HfTa7N8 [Cmmm] | PET-OMAD-S (machine-learned potential) | average volume per atom: 10.6 Å³/atom
CdGe2Cl6 [P-3m1] | GGA-PBE | effective mass of electrons: 0.49 mₑ